DFT results

| formula | space group | theory | E_hull [meV per atom] | cohesive energy [eV atom⁻¹] | mass density [g cm⁻³] | formation enthalpy with spin-orbit coupling [eV atom⁻¹] | experimental value |
|---|---|---|---|---|---|---|---|
| Bi₂Ca₃ | No. 167 | r2SCAN+rVV10 | 103 | 3.30 | 4.64 | -0.933 | Bi2Ca3 (phase not stated): formation enthalpy = -528 kJ/mol |